DFT results

Calculations on CrMn2Mo3V6 in No. 65 with vdW-DF-C09 (remark: doubtful: it includes the strain energy of another functional's geometry) yield a V2MoCr–V2MoMn mixing energy (P4/mmm endmembers as reference) of -6.124 meV per atom.